Computed values

With r2SCAN meta-GGA, we obtain for Sb on the Si site of a Si dangling bond with back bonds to two C and one N, near the interface of nitrided SiO2 on (11-20) 4H-SiC (0.7 Å on the 4H-SiC side of interface 1) (remark: one site in one model; shallow levels aren't counted) a charge state of lowest formation energy for EF from Ev to Ec of 4H-SiC of 0.00 e.